When O vacancy with added F near the amorphous HfO₂/amorphous SiO₂ interface (0.3 Å into the amorphous HfO2 from interface 1) is calculated with HSE06 hybrid DFT (remark: one site in one model; not checked against measurements), the binding energy of F relative to interstitial F at 4.8 Å into the amorphous SiO₂, positive for bound, E_F at the a-HfO₂ CBM is 2.46 eV.